acetone adsorbed on amorphous SiO2 with 4.1 OH per nm², coverage 0.69 per nm², intact by r2SCAN+rVV10 (remark: this method missed its lab check; one small patch, and a learned potential made the glass; the surface is metastable, as it has a lower form; at best metastable, as a reacted form is lower in r2SCAN+rVV10) -> electronic adsorption energy ΔE_ads, exothermic negative -1.17 eV
low-density a-InGaZnO4 (ρ = 5.53 g/cm³), O atom (of a hydroxyl; neighbours Ga at 1.95 Å (which has 4 O), Ga at 2.17 Å (5 O), Zn at 2.20 Å (5 O); H at 0.976 Å; 0.98 Å from the defect) at interstitial H (charge +1; as a hydroxyl; nearest metals Ga at 2.4 Å, Ga at 2.6 Å, Zn at 2.6 Å, Zn at 2.9 Å and Ga at 3.0 Å) by r2SCAN with a full core hole (remark: such values missed their lab check; a learned potential made the glass) -> O K-edge NEXAFS onset shift referenced to the same atom without the defect 1.53 eV, O K-edge XAS spectral centroid relative to that of the same atom in the absence of the defect 0.58 eV